DFT results

| compound | case | functional | remark | result |
|---|---|---|---|---|
| bare GaAs(110) surface | N atom (in C6H18N3Ti; bonded to 2 C and Ti, and to Ga of the surface) of the adsorbed product of the step Ti(NMe2)4 → Ti(NMe2)3* + NMe2*, coverage 0.74 per nm² | HSE06 ΔSCF on r2SCAN+rVV10 geometries | not checked against measurements; the product may have lower forms | ΔBE(N 1s) vs. N bonded to 2 C and Ti in Ti(NMe2)4(g) 0.96 eV |
| Si(100)-(2×1), with one OH and one H on each dimer, and every OH on the same side of the row | N atom (in a molecule with no bond to the surface; bonded to 3 C; accepting an H bond from O) of intact adsorbed NEt3, coverage 0.85 per nm² | PBEsol ΔSCF on r2SCAN+rVV10 geometries | not checked against measurements; the surface is metastable, as it has a lower form | core-level N 1s binding-energy shift (relative to N bonded to 3 C in gaseous NEt3) -0.09 eV |
| SiO2 on Si3N4 (model 2) | N atom (bonded to 4 Si at 1.80 to 2.03 Å; 2.0 Å from the defect's centre; 5.5 Å into the amorphous Si3N4 from the other interface) at a Si dangling bond (backed by three N) (charge +1; 6.4 Å into the amorphous Si3N4 from the interface) in a stack | PBEsol ΔSCF on HSE06 geometries | atoms' shifts narrowly missed their lab check; one small model of the interface | E$_{B}$(N 1s, with defect) − E$_{B}$(N 1s, same atom without defect) 1.55 eV; N 1s initial-state shift referenced to the same atom without the defect 1.75 eV; final-state term of ΔE$_{B}$(N 1s) relative to the same atom in the defect-free model -0.20 eV |
| gaseous 1,1-dimethylhydrazine (Me2NNH2) | N atom (bonded to N and 2 C), isolated molecule | all-electron r2SCAN ΔSCF on r2SCAN+rVV10 geometries | - | ΔBE(N 1s) vs. gas-phase NH$_{3}$ (reference N bonded to 3 H) 0.05 eV |